Computed values

α-cristobalite SiO2(101) with 4.9 single silanols per nm², band of the symmetric Si-Cl stretch of Cl bonded to Si (mixed with the skeletal bend at Si bonded to C, two Cl and O; one mode per cell) at the reacting site after the step O-H* + Si(nPr)Cl3 → O-Si(nPr)Cl2* + HCl, 1.6 nm² cell by GGA-PBEsol (remark: not checked against measurements; the product may have lower forms; less sure, as it couples to atoms that were held; rough, from few k-points) -> in-plane infrared intensity Ix + Iy per cell 100 km/mol